DFT results

| Formula | Space group | System | Theory | Remark | Result | expt. |
|---|---|---|---|---|---|---|
| Sn2Mn2Yb | I4/mmm | - | PBEsol+SOC | not the ground state; 4f moments left out | density of states within about 0.2 eV of the Fermi level 0.693 states/eV per atom; largest spin moment on one atom 2.548 μB; largest orbital moment on one atom, in size 0.019 μB | - |
| Ru3Ge | Fm-3m | - | r2SCAN+rVV10 | - | density of states within about 0.2 eV of the Fermi level 0.946 states/eV per atom; mean Fermi velocity 2.646 10⁵ m/s; spin polarisation near the Fermi level 25.59 %; largest spin moment on one atom 1.727 μB | - |
| AgPt2CoAl4 | Cmmm | - | DFT-LDA | - | density of states within about 0.2 eV of the Fermi level 0.369 states/eV per atom | - |
| RuMo3 | P21/m | - | GGA-PBEsol | - | density of states within about 0.2 eV of the Fermi level 0.928 states/eV per atom | - |
| SnNi2Ba2 | C2/c | - | GGA-PBEsol | - | density of states within about 0.2 eV of the Fermi level 0.767 states/eV per atom; shear modulus (Hill average) 20.19 GPa; Young's modulus (Hill average) 53.45 GPa; Poisson's ratio (Hill average) 0.324; longitudinal speed of sound in a polycrystal 3.332 km/s; transverse speed of sound in a polycrystal 1.701 km/s | - |
| NiAgCu5 | R3m | - | r²SCAN | - | density of states within about 0.2 eV of the Fermi level 0.422 states/eV per atom | - |
| VNbBr6 | Fm-3m | P = 3 GPa | r²SCAN | - | density of states within about 0.2 eV of the Fermi level 0.491 states/eV per atom; spin polarisation near the Fermi level -92.63 %; largest spin moment on one atom 2.507 μB | - |
| Lu2ZnGe2 | Immm | on the lattice of Lu2ZnSi2 | r²SCAN | - | density of states within about 0.2 eV of the Fermi level 0.542 states/eV per atom; shear modulus (Hill average) 65.22 GPa; Young's modulus (Hill average) 163.5 GPa; Poisson's ratio (Hill average) 0.253; longitudinal speed of sound in a polycrystal 4.461 km/s; transverse speed of sound in a polycrystal 2.564 km/s | - |
| PtPd4Se | C2/m | - | AM05 | - | density of states within about 0.2 eV of the Fermi level 0.746 states/eV per atom | - |
| Ta2PtTe6 | C2/m | P = 2 GPa | OFR2 | - | density of states within about 0.2 eV of the Fermi level 0.420 states/eV per atom | - |
| Co2RhTa | P4/mmm | - | r²SCAN | - | density of states within about 0.2 eV of the Fermi level 0.664 states/eV per atom; mean Fermi velocity 3.484 10⁵ m/s | - |
| Si | I4/mmm | - | optB88-vdW | - | density of states within about 0.2 eV of the Fermi level 0.438 states/eV per atom | - |
| ZnAu5 | P-62m | -1.5% [0001] uniaxial strain | HSE | - | density of states within about 0.2 eV of the Fermi level 0.224 states/eV per atom | - |
| MgHfPtZn | P42/mmc | +1.2% biaxial strain in the (001) plane | HSEsol+SOC | - | density of states within about 0.2 eV of the Fermi level 0.305 states/eV per atom; energy relative to the unstrained cell 3.091 meV/atom; mean in-plane stress, positive in tension 2.665 GPa | - |
| PdCo | Pm-3m | fixed CoNi cell | WC | - | density of states within about 0.2 eV of the Fermi level 1.623 states/eV per atom; mean Fermi velocity 2.792 10⁵ m/s; spin polarisation near the Fermi level -49.83 %; largest spin moment on one atom 1.556 μB | unstrained PdCo (phase not stated): ordered moment = 2 μB (for Co, neutron diffraction) |
| IrNbTa | Fmmm | - | r²SCAN | - | density of states within about 0.2 eV of the Fermi level 0.817 states/eV per atom | - |